Calculated properties

formula & case & method & remark & result \\
\hline
Si52N56H16 supercell representing Si-rich amorphous SiN:H with 13 at% H & reaction Si-N + HBr → Si-Br + H-N of one molecule with one Si-N bond, one representative bond, length 1.75 Å, reacting Si center with 1 H and 3 N neighbors, departing N with 3 Si at 108° and 133° relative to the bond & r2SCAN+rVV10 & the glass is a bond-switching model; the highest of 2 saddles & ΔZPE‡ relative to the separated gas molecule and glass host 0.00 eV \\
a-Nb2O5 & reaction Nb-O + HF → Nb-F + H-O of one molecule with one Nb-O bond, single typical site: bond length 1.83 Å, Nb under attack with 5 O neighbors, departing O with 2 Nb neighbors and a bond angle of 136° & r2SCAN+rVV10 & a learned potential made the glass; other bonds change too; the attacked bond doesn't fully break; a higher saddle may lie on the way & ΔZPE‡ relative to the separated gas molecule and glass host -0.04 eV \\
amorphous Si4O5N2 & reaction Si-O + H2 → Si-H + H-O of one molecule with one Si-O bond, at one 1.65 Å bond picked as typical, with the attacked Si bonded to 2 O and 2 N, and the leaving O to 2 Si at an angle of 139° to the bond & r2SCAN+rVV10 & a learned potential made the glass; the highest of 2 saddles & ΔZPE‡ relative to the separated gas molecule and glass host 0.15 eV \\
AlN (10-10) surface, otherwise clean & reaction Mg(C5H5)2(g) + NH2* → NH(MgC5H5)* + C5H6(g) (exchange with a surface group; the two bonds swap partners) at a surface Al atom, H* on an N next to the site, 1.23 nm² cell & r2SCAN+rVV10 & crowded by its periodic images & ZPE(TS) − ZPE(separated reactants) -0.04 eV \\
amorphous InGaZnO4 & reaction In-O + H2S → In-SH + H-O of one molecule with one In-O bond, at one 2.12 Å bond picked as typical, with the attacked In bonded to 5 O, and the leaving O to 4 In at angles of 90°, 99° and 117° to the bond & r2SCAN+rVV10 & a learned potential made the glass; other bonds change too; the attacked bond doesn't fully break & ΔZPE‡ relative to the separated gas molecule and glass host 0.05 eV; zero-point contribution to the energy of reaction (referenced to the isolated molecule and pristine glass) 0.18 eV \\
hydrogenated amorphous silicon carbon nitride (SiCN:H) with 21 at.% H (model composition Si46N32C26H28) & reaction Si-C + HCl → Si-Cl + H-C of one molecule with one Si-C bond, at one 1.94 Å Si–C bond selected for a low transition-state energy, attacked Si coordinated by 2 N and 2 C, leaving C by 4 Si at 85°, 91° and 134° to that bond & r2SCAN+rVV10 & the glass is a bond-switching model; this glass's gap and easiest reactions may be those of defects; the highest of 2 saddles; a higher saddle may lie on the way & ΔZPE‡ relative to the separated gas molecule and glass host -0.01 eV \\
Si42C10O64 model of amorphous silicon oxycarbide containing 9 at.% carbon and no hydrogen & reaction Si-C + HBr → Si-Br + H-C of one molecule with one Si-C bond, at one 1.88 Å Si–C bond selected for a low transition-state energy, attacked Si coordinated by 2 O and 2 C, leaving C by 4 Si at 87°, 109° and 139° to that bond & r2SCAN+rVV10 & the glass is a bond-switching model; rough, as the saddle's unstable mode wasn't resolved & ΔZPE‡ relative to the separated gas molecule and glass host 0.07 eV \\
Si(110):H with one H per top Si & etch step (*Si)(*SiH)2SiBr + Br(g) → (*SiH)2SiBr2 + *Si• (Br• breaking the Si-Si back bond), periodic surface cell, 1.25 nm² in area & r2SCAN+rVV10 & the etchant has already bound at the start; the saddle may be that of another motion; without the halogen atom's spin-orbit coupling & ΔZPE of the transition state relative to the separated reactants -0.01 eV \\
amorphous Hf2Si2O5N2 & reaction Hf-O + NH3 → Hf-NH2 + H-O of one molecule with one Hf-O bond, at one 2.33 Å bond picked as typical, with the attacked Hf bonded to 5 O and 2 N, and the leaving O to 1 Si and 2 Hf at angles of 87° and 108° to the bond & r2SCAN+rVV10 & a learned potential made the glass; other bonds change too; the attacked bond doesn't fully break & ΔZPE‡ relative to the separated gas molecule and glass host 0.04 eV; zero-point contribution to the energy of reaction (referenced to the isolated molecule and pristine glass) 0.14 eV \\